Ga$_{7}$As$_{2}$Sb$_{5}$ (R3m), cell parameters taken from In$_{7}$As$_{2}$Sb$_{5}$; DFT (PBE); avg. NN distance r$_{NN}$: 2.771 Å; average nearest-neighbor distance at the 4-coordinate Ga site: 2.821 Å
Hf3W3Sb2 (R32), on the lattice of Ti3W3Sb2; DFT (PBEsol); avg. NN distance r$_{NN}$: 2.614 Å; average nearest-neighbor distance at the 14-coordinate Hf site: 2.956 Å
PbSiGe2 (P3m1), +1.6% biaxial strain in the (0001) plane, other dimensions held; DFT (PBE); avg. NN distance r$_{NN}$: 2.570 Å; minimum distance from Ge to its nearest neighbors: 2.427 Å; maximum first-shell bond length around germanium: 2.813 Å
CoPdPt (I4mm), cell parameters taken from CoPdNi; DFT (PBE); avg. NN distance r$_{NN}$: 2.524 Å; average nearest-neighbor distance at the 12-coordinate Pt site: 2.630 Å
ordered PbS$_{0.4}$Se$_{0.6}$ (R$\bar{3}$m), uniaxial ε_[11$\bar{2}$0] = +1.5%, ε$_{⊥}$ = 0; DFT (PBE); avg. NN distance r$_{NN}$: 3.056 Å; minimum distance from Pb to its nearest neighbors: 3.013 Å; maximum first-shell bond length around lead: 3.119 Å
In4PAs2Sb (Pmm2), +2.4% biaxial strain in the (001) plane, other dimensions held; DFT (PBEsol); avg. NN distance r$_{NN}$: 2.658 Å; minimum distance from In to its nearest neighbors: 2.585 Å; maximum first-shell bond length around indium: 2.849 Å
LiMgPt$_{4}$ (P$\bar{6}$), +3.6% (0001) biaxial strain, out-of-plane dimension fixed; DFT (PBEsol); avg. NN distance r$_{NN}$: 2.789 Å; minimum distance from Mg to its nearest neighbors: 2.806 Å; maximum first-shell bond length around magnesium: 2.835 Å
Pd5GaAs (P4/mmm), +1% uniaxial strain along [110], other dimensions held; DFT (PBEsol); avg. NN distance r$_{NN}$: 2.562 Å; minimum distance from Ga to its nearest neighbors: 2.745 Å; maximum first-shell bond length around gallium: 2.808 Å